cyclo[CH2CH2CHCHCH2CHCHCH]* on Rh(111)
functional: optB88-vdW//rev-vdW-DF2
remark: the same calculation in rev-vdW-DF2 missed its lab check
formation energy (against CH4(g) and H2(g)): 6.09 eV

cyclo[CH(SiH2)CHCHCHCH] adsorbed on Ru/Si-terminated CsCl-type RuSi(110)
functional: optB88-vdW//rev-vdW-DF2
remark: the same calculation in rev-vdW-DF2 missed its lab check
formation energy (against SiH4(g), CH4(g) and H2(g)): 3.97 eV

interstitial hydrogen in amorphous InGaZnO4, mean over 9 sites with 2 In around the site, Fermi level at the conduction band minimum, against ½H2
functional: HSE
remark: a learned potential made the glass; not checked against measurements
formation energy (charge -1, counting only the hydride at -1): 1.10 eV

adsorbed CH on Ir(111) with preadsorbed O at 5.8 atoms/nm², surface cell area 1.03 nm²
functional: optB88-vdW//rev-vdW-DF2
remark: the same calculation in rev-vdW-DF2 missed its lab check on clean surfaces
formation energy (against CH4(g) and H2(g)): 0.96 eV
change in adsorption energy from the clean surface (positive if weaker): 0.47 eV

SiHI2(ads) on NiSi(111) with Ni/Si termination
functional: RPBE//rev-vdW-DF2
remark: the same calculation in rev-vdW-DF2 missed its lab check; some starts fell apart, so it may be short-lived
formation energy (against HI(g), SiH4(g) and H2(g)): -1.67 eV

PH2 on the (110) surface of molybdenum
functional: r2SCAN+rVV10//rev-vdW-DF2
remark: the same calculation in rev-vdW-DF2 missed its lab check
formation energy (against PH3(g) and H2(g)): -2.23 eV

OH adsorbed on Al/Ni-terminated NiAl(110) precovered with 10.7 O per nm², 0.94 nm² cell
functional: r2SCAN+rVV10//rev-vdW-DF2
remark: the same calculation in rev-vdW-DF2 missed its lab check on clean surfaces; the surface itself rearranges; an adsorbed state may be short-lived
formation energy (against H2O(g) and H2(g)): -1.12 eV
change in adsorption energy from the clean surface (positive if weaker): -0.31 eV

CCCHCCO adsorbed on Cu(111)
functional: r2SCAN+rVV10//rev-vdW-DF2
remark: the same calculation in rev-vdW-DF2 missed its lab check
formation energy (against CH4(g), H2O(g) and H2(g)): 10.00 eV